compound & symmetry & case & theory & remark & result \\
\hline
slab model of the monoclinic ZrO$_{2}$ (-111) surface (P21/c, free-standing, 6 cation layers) & - & bare slab, 2 Lu_Zr + 1 V_O per 44 Å² cell, Lu in the topmost cation layer & r²SCAN+rVV10 & not checked against measurements & Lu substitution energy, bixbyite-structure Lu$_{2}$O$_{3}$ consumed and monoclinic ZrO$_{2}$ produced -0.062 eV per Lu; doping-induced shift of the dopant-side vacuum level relative to the far-side vacuum level -0.78 eV \\
isolated ZnO(110) slab of 10 cation planes built from the B1 (Fm-3m) phase & - & 2 by 2 cell, each surface having taken up 3 H$_{2}$O for every 51 Å² & one-shot HSE06 on r²SCAN+rVV10 orbitals and geometries & not checked against measurements & energy with respect to bulk wurtzite (P63mc) and gas-phase H$_{2}$O at 0 K 255.2 meV per cation; energy of the crystal that it was cut from relative to the bulk wurtzite (P63mc) phase 256.7 meV per cation \\
the reaction CH3O* → HCHO* + H* on Hf/N-terminated HfN(100) & - & - & optB88-vdW//rev-vdW-DF2 & the same calculation in rev-vdW-DF2 missed its lab check & forward activation barrier from the adsorbed reactant 1.39 eV \\
4H-silicon carbide & P6$_{3}$mc & defect pair of a substitutional vanadium impurity at the silicon site and a hydrogen interstitial, 4H polytype, charge +1, spin 1/2, on the quasi-cubic site of Si, about C1 symmetry, nucleus: V with 1 H at 1.85 Å, 4 C at 1.89 to 2.19 Å and 3 Si at 2.55 to 2.62 Å, part of the defect and with the most spin & PBEsol on HSE06 geometries & transition-metal guests' couplings missed their lab check; the orbital term is left out, and may be large & A$_{iso}$(⁵¹V) -87.7 MHz; vanadium-51 axial hyperfine parameter b (with A∥ = a + 2b) -74.4 MHz \\
Ta(CH$_{3}$)$_{3}$Cl$_{2}$* dissociation to Ta(CH$_{2}$)(CH$_{3}$)$_{2}$Cl$_{2}$* + H* on the (10-12) face of Si-terminated TaSi$_{2}$ carrying 3.9 N(CH$_{3}$)$_{2}$ per nm² & - & in-plane cell area 1.53 nm² & harmonic transition-state theory on RPBE//rev-vdW-DF2 & the surface itself rearranges; the layer rearranges into a higher form than its reference, and a lower one may exist; getting through the layer probably has a higher barrier; may be too fast, as any rise to the separated fragments isn't counted & log10 of the probability of reaction per impinging gas molecule at 300 °C, provided the layer does not block it -49.7 \\
reaction N2H4* → 2 NH2* on Ru(0001) precovered with 1.9 chd per nm² & - & 1.59 nm² cell, chd: 1,3-cyclohexadiene & RPBE//rev-vdW-DF2 & any barrier to entering the layer is left out & transition-state energy referenced to the vapor-phase reactant 0.05 eV \\
α-Ga2O3 (R-3c) with Sn on 3.12% of the Ga sites (1.3×10²¹ cm⁻³) & - & periodic array of neutral dopants, at the undoped r2SCAN lattice, no spin-orbit coupling & HSE06 on r²SCAN geometries & not checked against measurements & electron Fermi energy referenced to the conduction band edge 1.293 eV \\
ordered GeSe$_{0.25}$S$_{0.75}$ & P-1 & copper interstitial, chemically ordered alloy, growth conditions giving the lowest formation energy, Δμ(Cu) = -0.37 eV with respect to elemental Cu & r²SCAN+rVV10 with HSE06 band edges & a lower state may be missing; not checked against measurements & energy of formation for net charge +3 with the electron chemical potential at the VBM 1.11 eV; energy of formation for net charge +1 with the electron chemical potential at the VBM 0.35 eV; energy of formation for net charge 0 with the electron chemical potential at the VBM 1.59 eV; energy of formation for net charge -1 with the electron chemical potential at the VBM 2.56 eV; formation energy with the Fermi level at midgap 1.16 eV \\
monoclinic ZrO$_{2}$(-111), hydroxylated with 2.3 nm⁻² terminal OH, 2.3 nm⁻² bridging OH and 2.3 nm⁻² H$_{2}$O & - & reaction O-H* + SiH(NMe2)3 → O-SiH(NMe2)2* + HNMe2 (first ligand exchange), A = 1.33 nm² per surface cell & RPBE//r²SCAN+rVV10 & r2SCAN+rVV10 missed its lab check on barriers & activation energy from the adsorbed state 0.96 eV; relative energy of the transition state (zero = separated reactants) 1.58 eV; E$_{a}$,rev (from adsorbed products) 1.47 eV; maximum uphill energy along the full pathway through desorption, from any state to any later one 1.58 eV \\
rupture of the Si–N linkage upon H$_{2}$F$_{3}$⁻ attack on Si(NHSiH$_{3}$)$_{2}$(NH$_{2}$)–NHSiH$_{3}$ (a molecular model of silicon nitride) in aqueous media & - & associative attack at 1 molar etchant, with 3 more water molecules included explicitly & ωB97M-V/SMD//B3LYP-D4 & this method missed its lab check & ΔE(TS3, Si–N cleavage) relative to isolated reactants -87.3 kJ mol⁻¹; electronic energy of the post-reaction complex with respect to the separated reactants -165.5 kJ mol⁻¹ \\
adsorbate-free (111) surface of CoSi$_{2}$ with Si/Co/Si as its top three atomic layers & - & Co atom (bonded to 4 C and Co, and to Si of the surface) of intact adsorbed Co2(CO)8, at a coverage of 0.91/nm² & RPBE ΔSCF on r²SCAN+rVV10 geometries & its lab check passed, but had no case like this; its calibration, in a metal, may not carry over; at best metastable, as a reacted form is lower; less sure for a transition metal in a compound & Co 2p3/2 binding energy (referenced to the Fermi level, calibrated to one measured line) 780.35 eV \\
shorted metal/ferroelectric/metal capacitor with a tetragonal BaTiO$_{3}$ (001) film (space group P4mm) between a SrO-ended SrRuO$_{3}$(001) bottom contact and an Ir(001) top contact & - & film 17 cation planes thick, TiO$_{2}$-terminated, cubic perovskite SrRuO$_{3}$ and fcc Ir both strained to fit the film, abrupt interfaces and a single domain, polarized downward, planes counted in the direction of P & r²SCAN+rVV10 & not checked against measurements & layer-resolved density of states at E$_{F}$ for cation layer 1 0.16 per eV per cation; layer-resolved density of states at E$_{F}$ for cation layer 2 0.0053 per eV per cation; layer-resolved density of states at E$_{F}$ for cation layer 3 0.0089 per eV per cation; layer-resolved density of states at E$_{F}$ for cation layer 4 0.00016 per eV per cation; layer-resolved density of states at E$_{F}$ for cation layer 5 0.00057 per eV per cation; layer-resolved density of states at E$_{F}$ for cation layer 6 7.4e-06 per eV per cation \\
MoO$_{2}$I$_{2}$* dissociation to MoOI$_{2}$* + O* on B/Mo(321) with 16.2 B atoms/nm² & - & in-plane cell area 1.11 nm² & optB88-vdW//rev-vdW-DF2 & the same calculation in rev-vdW-DF2 missed its lab check on clean surfaces' barriers; it may split as it lands; the saddle has no imaginary mode on a rigid slab; the surface itself rearranges; the search may have missed a lower arrangement of the layer & forward activation barrier from the adsorbed reactant 0.81 eV \\
the aqueous cleavage of the Si-Ge bond of Si(GeH3)(OH)F-GeH3 (a cluster model of SiGe) by HF2⁻ & - & 3 further explicit waters, etchant at 1 mol/L, associative path & B3LYP-D4/C-PCM & this method missed its lab check; the vibrations don't confirm a saddle; ωB97M-V's barriers for Ge and SiGe are far above those from measured etch rates & ΔG(lower → upper point) at T = 25 °C using the barrier-determining pair from ωB97M-V 58.2 kJ mol⁻¹ \\
third transition state in the aqueous cleavage of the In-O bond of In(OH)2(H2O)-OZn(OH)(H2O)2 (a cluster model of an oxide of In, Ga, Zn or Sn, such as IGZO or ITO) by H2O2 (keeping its O-O bond) & - & 3 further explicit waters, etchant at 1 mol/L, a path on which the metal first binds the new group; at this point: In-O breaks & B3LYP-D4/C-PCM & - & In(central)–O(leaving) bond length 3.074 angstrom; imaginary frequency (absolute value) 93 cm⁻¹ \\
AlIr & Pm-3m & vacancy-mediated migration of ruthenium, starting from Ru_Al + V_Al, lowest-energy pair with Ru moved to the Ir site & RPBE on r²SCAN geometries & not checked against measurements; an upper bound; activation energies built on it missed their lab check & migration energy for three-dimensional diffusion 1.88 eV; highest transition-state energy among the impurity hops, referenced to the ground-state impurity–vacancy complex 1.63 eV \\